r2SCAN+rVV10 run on short-circuited W(110)/ZrO2(001)/W(110) capacitor with a polar Pca2_1 film, 8 cation planes thick, bcc W strained to fit the film, abrupt single-domain model, polarization counted from cubic fluorite, with 1/2 O removed and 1/2 F added for each outermost cation at its top interface, polarized away from the top interface, planes counted from the interface that the polarization points away from (remark: not checked against measurements) finished: LDOS at EF (cation plane 7) = 0.0081 per eV per cation, LDOS at EF (cation plane 8) = 0.20 per eV per cation
BEEF-vdW on rescaled rev-vdW-DF2 geometries run on Pt in place of one Si atom in the top plane of the Mo/Si-terminated tetragonal MoSi2(110) surface (remark: the same calculation in rev-vdW-DF2 missed its lab check on pure metals) finished: substitution energy E_sub (Pt on the Si site, elemental solid reference states) = -0.59 eV, segregation energy relative to the equivalent site 4.5 Å below the surface (negative if this site is favored) = -2.96 eV
rev-vdW-DF2 run on clean Ir(111), band of the in-plane vibration of H bonded to three Ir (the higher in wavenumber of 2 such; one mode per cell) at the reacting site after the step SiHMe3 → SiMe3* + H*, simulation cell of 1.0 nm² (remark: such values missed their lab check in r2SCAN+rVV10; the product may have lower forms) finished: harmonic vibrational wavenumber ν̃ = 668 cm^-1
ωB97X-D3(BJ) run on gas-phase ligand exchange YCp3 + AlH3 → YHCp2 + AlH2Cp finished: r(Y–C) of the reacting bond in the first reactant = 2.64 Å, Mayer bond order of the first reactant's reacting yttrium–carbon bond = 1.49, Hirshfeld charge of Y in the first reactant = 0.56 e, Al–H bond length (reacting bond, second reactant) = 1.59 Å, Mayer bond order (MBO) of the reactive Al–H bond in the second reactant = 0.95, q(Al) (Hirshfeld, second reactant) = 0.49 e
r2SCAN with a full core hole run on amorphous In-Ga-Zn-O (In:Ga:Zn = 3:1:2), O atom (neighbours Ga at 1.95 Å (which has 5 O), Zn at 1.97 Å (4 O), In at 2.17 Å (6 O), In at 2.43 Å (6 O)), defect-free, melt-quenched sample 2, broadened by 1 eV, energy scale aligned to the experimental peak of ZnO (remark: such values missed their lab check; a learned potential made the glass) finished: location of the 5th of 5 maxima in the O K-edge absorption cross-section = 544.4 eV
harmonic transition-state theory on r2SCAN+rVV10//rev-vdW-DF2 run on the reaction Al(Me-amd)(CH3)2* → Al(CH3)2* + Me-amd* on Al-terminated Ni2Al3(10-11), Me-amd: N,N'-dimethylacetamidinate (remark: the same calculation in rev-vdW-DF2 missed its lab check on barriers) finished: log10 k_fwd (s⁻¹) at 200 °C = 7.2, log10 k_fwd (s⁻¹) at 300 °C = 8.4, log10 k_fwd (s⁻¹) at 400 °C = 9.2, log10 of the reverse rate coefficient in s⁻¹ per surface site at 300 °C, for unit coverages of the reacting species = 5.5, log₁₀ of the surface reaction probability per collision from the gas phase at 300 °C = 0.0
PBEsol on HSE06 geometries run on hexagonal lanthana [#164], point defect Sc_{La}, charge -1, spin 1/2, about Cs symmetry, nucleus: Sc with 4 O at 2.00 to 2.02 Å, part of the defect, 3.52 Å from the atom with the most spin (remark: transition-metal guests' couplings missed their lab check; the cell is far too small for this state) finished: Fermi contact hyperfine coupling of ⁴⁵Sc = 9.97 MHz, anisotropic hyperfine constant b of ⁴⁵Sc (A∥ = a + 2b) = -0.69 MHz
r2SCAN+rVV10 run on α-cristobalite SiO2(101) with 4.9 single silanols per nm², band of the rock of CH3 bonded to Si (mixed with the antisymmetric Si-C stretch of CH3 bonded to Si; the 2nd highest in wavenumber of 3 such; 2 modes per cell) at the reacting site before the step O-SiMe3* + SiH2(NEt2)2 → O-SiH2(NEt2)* + SiMe3(NEt2) (earlier: SiMe3(NMe2) binds at O-H and loses NMe2 as HNMe2), 1.6 nm² cell (remark: such values missed their lab check in r2SCAN+rVV10) finished: intensity-weighted harmonic frequency ΣI_iω_i/ΣI_i = 762 cm^-1, harmonic frequency ω of the deuterated analog (D for H) = 621 cm^-1
RPBE run on B grain-boundary diffusion in fcc Cu along the Σ5 (210)[001] symmetric tilt boundary (remark: the same calculation in r2SCAN missed its lab check; may depend on the cell's width) finished: barrier to interstitial diffusion of B along [1-20] = 1.20 eV
DD-PBE0 on HSE06 geometries run on diamond cubic silicon, Au_{Si}–Cr_{i} complex, charge +1, spin 1, about C3v symmetry, nucleus: Si with 4 Si at 2.34 to 2.35 Å, 4.82 Å from the atom with the most spin, mean of 3 alike (remark: may be spin-contaminated) finished: integrated spin magnetization in the atom's Voronoi volume = -0.004 electrons
one-shot HSE06 on r2SCAN+rVV10 orbitals and geometries run on isolated slab with 8 metal-atom layers built from bulk antipolar Pbca ZrO2 in the (210) orientation, reference cell for hkl: 10.1 × 5.3 × 5.1 Å, adsorbate loading per face: 3 H2O per 74 Å² (remark: the same calculation in r2SCAN+rVV10 missed its lab check) finished: surface energy γ (mean of both faces, relative to the crystal and free H2O at 0 K) = 0.4 J/m², ΔE_ads per H2O vs. the bare slab (exothermic if negative) = -1.658 eV
HISS run on substitutional carbon on the silicon site in the vicinity of the polar-face 4H-SiC/SiO2 interface, 4H-SiC(000-1)/a-SiO2, C face, interface 2, 1.3 Å into a-SiO2, site coordinated by 4 O (remark: one site in one model; includes a wider rearrangement of the stack; involves a charge that breaks a bond of the interface's own; the same calculation in HSE06 missed its lab check) finished: defect effective U parameter centered on charge state -1 = -0.13 eV
DFT-r2SCAN run on orthorhombic zirconium disilicide [#63], freestanding 0.84-nm-thick (110)-oriented thin film, 14 atomic layers, symmetric Si termination, as-cut d12 = 0.37 Å to the subsurface Si layer (remark: this method missed its lab check on elements' work functions) finished: WF = 5.09 eV
optB88-vdW//rev-vdW-DF2 run on adlayer of dmap on Al/Cu-terminated η2-CuAl(001) (axes b < c < a), 1.23 nm² cell, dmap: 1-dimethylamino-2-propoxide (remark: not checked against measurements; may be far too high, as forms that rebuild the surface were set aside) finished: average formation energy ΔE_form per adsorbed species at 4.1 adsorbates/nm², with gaseous CH4, H2O, NH3 and H2 as references = 2.86 eV
DFT-PBEsol run on diffusion of the pair of substitutional Al and a vacancy on Ta sites along the (11-22) twin boundary in WC-type TaN (remark: not checked against measurements; not relaxed in its magnetic state) finished: defect formation energy at the boundary minus that of the same defect in bulk TaN = -2.56 eV
DD-PBE0 on HSE06 geometries run on ordered Hf0.5Zr0.5O2 [#7], C_{O}–F_{O} complex, polar orthorhombic phase, Hf and Zr in alternate (001) planes, charge -2, spin 1/2, on the O site with 1 Hf and 2 Zr at a mean 2.11 Å and the O site with 2 Hf and 2 Zr at a mean 2.19 Å, about C1 symmetry, nucleus: O with 2 Zr at 2.01 to 2.20 Å and 1 Hf at 2.08 Å, 2.2 Å from the atom with the most spin finished: ¹⁷O isotropic hyperfine coupling constant = -5.75 MHz, ¹⁷O dipolar hyperfine coupling T (A∥ = a_iso + 2T) = -3.87 MHz, ¹⁷O quadrupole coupling constant = 1.90 MHz, integrated spin magnetization in the atom's Voronoi volume = 0.057 electrons
HSE06-D3(BJ)//r2SCAN+rVV10 run on clean GaAs(110), reaction Al (adatom) + Ga (top layer) → Al (top layer) + Ga (adatom) (an adatom's exchange into the top layer), 1.35 nm² cell (remark: not checked against measurements) finished: reverse reaction barrier, largest minimum-to-saddle-point rise = 1.58 eV
HSE06 ΔSCF on r2SCAN+rVV10 geometries run on surface-fluorinated (-111)-oriented monoclinic HfO2 (fluorine areal density 18.3 nm⁻²), surface F atom (bonded to Hf, and to B of the adsorbate; 0.5 Å below the adsorbate-free surface's top heavy atom) beside intact adsorbed BF3, adsorbed at a surface density of 0.76 × 10¹⁴ per cm² (remark: its lab check passed, but had no case like this; the surface is metastable, as it has a lower form; a bond of the surface opens) finished: F 1s binding energy (referenced to the vacuum level of the adsorbate-free surface, calibrated to one measured line) = 693.27 eV
rev-vdW-DF2 run on HI adsorbed on CO-precovered Mo(110) with 12.5 CO per nm², A = 1.12 nm² finished: Bader charge on the adsorbate (net) = 0.07 e, work-function difference between the surface with and without the adsorbate = -0.11 eV, highest unscaled harmonic adsorbate frequency ω_max = 2228 cm^-1
optB88-vdW//rev-vdW-DF2 run on SiF2(CH3)2 on Pt(111) (remark: the same calculation in rev-vdW-DF2 missed its lab check) finished: adsorption energy E_ads (negative = bound) = -0.51 eV, formation energy referenced to gas-phase CH4, SiH4, HF and H2 = -2.95 eV
DFT-r2SCAN run on (In, Gd) co-doped layered hexagonal AlN with 16.7% In and 16.7% Gd on the cation sites, layers held flat, cell and ions relaxed to zero stress, single Al32In8Gd8N48 SQS cell (remark: not checked against measurements) finished: total energy relative to the wurtzite structure = 290.9 meV per formula unit
DD-PBE0 on HSE06 geometries run on diamond (carbon), point defect Li_{C}, charge -1, spin 1, about Cs symmetry, nucleus: C with 3 C at 1.47 to 1.50 Å and 1 Li at 1.71 Å, 2.84 Å from the atom with the most spin finished: carbon-13 contact hyperfine coupling = 29.1 MHz, anisotropic ¹³C HFC A_aniso (A∥ = A_iso + 2A_aniso) = 15.5 MHz, integrated spin magnetization in the atom's Voronoi volume = 0.246 electrons
DFT-r2SCAN run on Si-doped InAlP2 (P-4m2, 3.12% of In sites substituted, 3.4×10²⁰ cm⁻³), ordered alloy supercell, periodic charge-neutral doping, pristine r2SCAN lattice constants, SOC not included (remark: not checked against measurements) finished: number of conduction electrons per impurity atom = 1
r2SCAN-D4/SMD//B3LYP-D4 run on the aqueous cleavage of the Al-O bond of Al(OH)F(H2O)-OAl(OH)2(H2O) (a cluster model of Al2O3) by acid hydrolysis with H3O⁺, 3 further explicit waters, etchant at 1 mol/L, hydrolysis (remark: this method missed its lab check; includes the metal's uptake of water; the metal may hold too few waters; forms with a further bridge, which can be much lower, were left out) finished: relative Gibbs energy of the post-reaction complex (25 °C, separated reactants as zero) = -45.3 kJ mol⁻¹
r2SCAN+rVV10 run on GeSe (amorphous), reaction Ge-Ge + HCl → Ge-Cl + H-Ge of one molecule with one Ge-Ge bond, at the saddle point for a chosen 2.47 Å Ge–Ge bond whose attacked Ge is bonded to 2 Se and 2 Ge and whose leaving Ge is bonded to 2 Se and 2 Ge at 91°, 102° and 151° to it (remark: a learned potential made the glass; the highest of 2 saddles; a higher saddle may lie on the way) finished: Bader effective charge of the Ge being attacked = 0.59 e, net Bader charge on the departing Ge = 0.75 e, Bader charge of the molecule-derived Cl = -0.63 e, Bader charge on the transferred H atom = -0.13 e
DFT-r2SCAN run on amorphous gallium zinc oxide with an atomic Ga:Zn ratio of 5:1, O atom (bonded to 3 Ga at 1.79 to 1.93 Å), quenched structure 8, no defects (remark: such values missed their lab check; a learned potential made the glass) finished: ¹⁷O quadrupole coupling C_Q (eQV_zz/h) = 5.32 MHz, EFG asymmetry parameter η = 0.57
r2SCAN on HSE06 geometries run on BN [F-43m], Si on B's site next to a vacancy of N, charge 0, spin 1, about C3v symmetry, nucleus: B with 4 N at 1.55 to 1.57 Å, 4.22 Å from the atom with the most spin, mean of 6 alike finished: e²qQ/h for ¹¹B = -0.08 MHz, integrated spin magnetization in the atom's Voronoi volume = 0.015 electrons
B3LYP-D4/C-PCM run on the aqueous cleavage of the Sn-O bond of SnF3-OSn(OH)3 (a cluster model of SnO2) by HCl, 3 further explicit waters, etchant at 1 mol/L, its parts already together, a path on which the metal first binds the new group (remark: this method missed its lab check; the metal has fewer neighbors than in many solids, so may react far more easily than its film; the metal may hold too few waters; ωB97M-V's barriers on metals are below measured ones; forms with a further bridge, which can be much lower, were left out) finished: Gibbs free energy rise ΔG (25 °C, between the two barrier-defining points of ωB97M-V) = 67.6 kJ mol⁻¹
ωB97M-V/C-PCM//B3LYP-D4 run on aqueous reaction NH2OH + H16OSi10 (SMILES O[Si]12[SiH2][SiH]3[SiH2][SiH]([SiH2][SiH]([SiH2]3)[SiH2]1)[SiH2]2) → H19NO2Si10 (SMILES NO[Si]1(O)[SiH2][SiH]2[SiH2][SiH]([SiH3])[SiH2][SiH]([SiH2]2)[SiH2]1), purely implicit solvation in pure water, undissociated molecules at 1 M (remark: checked against only a few measurements) finished: Gibbs free energy change for the reaction at 25 °C = -48.7 kJ mol⁻¹
r2SCAN+rVV10//rev-vdW-DF2 run on cyclo[CH2CH2CHCHCH2CHCHCH](ads) → cyclo[CH2CHCHCH2CHCHCHCH](ads) + H(ads) over Al/Cu-terminated θ-CuAl2(101) (remark: not checked against measurements; the surface itself rearranges) finished: energy of reaction with all species adsorbed separately = 0.23 eV
harmonic transition-state theory on rev-vdW-DF2 run on the reaction Ru(PhEt)(chd)* → Ru(cyclo[CH2CHCHCHCHCH])(PhEt)* + H* on Ru(0001) precovered with 7.5 CO per nm², 1.59 nm² cell, PhEt: ethylbenzene, chd: 1,3-cyclohexadiene (remark: this method missed its lab check on clean surfaces' barriers; any barrier to entering the layer is left out; may be too fast, as any rise to the separated fragments isn't counted) finished: log10 of the probability of reaction per impinging gas molecule at 300 °C, provided the layer does not block it = 0.0
transition-state theory on r2SCAN+rVV10 run on a single Cu adatom on Nb(100) (remark: this method missed its lab check on barriers) finished: rate constant k_hop(25 °C) per path, easiest direction = 1.6 s⁻¹, rate constant k_hop(100 °C) per path, easiest direction = 470 s⁻¹, rate constant k_hop(250 °C) per path, easiest direction = 300000 s⁻¹, rate constant k_hop(400 °C) per path, easiest direction = 1.1e+07 s⁻¹